Calculated properties

We ran DFT-r2SCAN on Sn2ZnCdCu4S8 [P-42m] (at 300 K) and found that its phonon frequency below which 50% of the heat is carried is 33 cm^-1 and its phonon frequency below which 90% of the heat is carried is 71 cm^-1.

When holes in pyrochlore La2Hf2O7 [Fd-3m] is calculated with r²SCAN with spin–orbit coupling, the thermopower at 600 K for a doping level of 1e+18 cm⁻³ is 722 μV/K, the thermopower at 600 K for a doping level of 1e+19 cm⁻³ is 524 μV/K, the thermopower at 600 K for a doping level of 1e+20 cm⁻³ is 332 μV/K and the thermopower at 600 K for a doping level of 1e+21 cm⁻³ is 168 μV/K.

When HfNI [R-3m] is calculated with HSE06 with spin–orbit coupling, the intrinsic S_aa(900 K) is 134 μV/K and the undoped c-axis Seebeck coefficient at 900 K is 462 μV/K.

We ran r²SCAN+U on TiGaF6 [P-1] and found that its average self-force constant of Ga is 359 N/m, its average self-force constant of Ti is 355 N/m and its average self-force constant of F is 135 N/m.

We ran HSE06 with spin–orbit coupling on electrons in Ba3SrNb2O9 [P63/mmc] and found that its thermopower at 300 K for a doping level of 1e+18 cm⁻³ is -640 μV/K, its thermopower at 300 K for a doping level of 1e+19 cm⁻³ is -443 μV/K, its thermopower at 300 K for a doping level of 1e+20 cm⁻³ is -259 μV/K and its thermopower at 300 K for a doping level of 1e+21 cm⁻³ is -104 μV/K.

We ran r²SCAN+rVV10 on AuBaS6 [P-1] and found that its average phonon frequency is 196 cm^-1, its Debye temperature from the mean phonon frequency is 377 K, its largest phonon DOS gap is 103 cm^-1, its ZPVE is 36.5 meV per atom and its isochoric specific heat capacity (298 K) is 0.343 J g⁻¹ K⁻¹.

We ran DFT-r2SCAN on Sr3BaSi2 [Pmc21] (at 600 K) and found that its median mean free path (MFP) of heat-conducting phonons is 7.0 nm, its median group velocity of heat-carrying phonons is 1.8 km/s and its median heat-carrier lifetime is 3.7 ps.

When AgCu2PSe4 [I-42m] is calculated with DFT-r2SCAN, the mean vibrational wavenumber of the Ag sublattice is 72 cm^-1, the mean vibrational wavenumber of the Cu sublattice is 114 cm^-1, the mean vibrational wavenumber of the P sublattice is 326 cm^-1 and the mean vibrational wavenumber of the Se sublattice is 150 cm^-1.

When rammelsbergite (NiAs2) [Pnnm] is calculated with DFT-r2SCAN, the Δa/a (%) per 1% ΔV/V is 0.34, the axial strain ε_b (%) at a volume strain of 1% is 0.30 and the % change in c per 1% change in cell volume is 0.36.

When Ba4Se3S [R-3m] is calculated with r²SCAN+rVV10 and r²SCAN, the electron Fröhlich coupling constant is 2.09, the E_b (electron polaron) is 52 meV, the electron polaron mass is 0.66 mₑ, the Fröhlich electron-phonon coupling parameter for holes is 2.77, the hole-polaron binding energy E_b is 69 meV and the hole polaron effective mass is 1.5 mₑ.

When MgSrBaSbAs [Cmc21] is calculated with r²SCAN and r²SCAN+rVV10 (remark: signs depend on the cell's orientation), the electro-optic coefficient r33 is -2.31 pm/V, the electro-optic coefficient r23 is 1.47 pm/V, the electro-optic coefficient r42 is 0.93 pm/V, the electro-optic coefficient r13 is 0.38 pm/V and the electro-optic coefficient r51 is 0.22 pm/V.

We ran DFT-r2SCAN on Pb2Li6O7 [P-1] and found that its rms vibrational amplitude of lithium along a single axis at T = 298 K is 0.128 Å, its rms vibrational amplitude of lead along a single axis at T = 298 K is 0.076 Å and its rms vibrational amplitude of oxygen along a single axis at T = 298 K is 0.111 Å.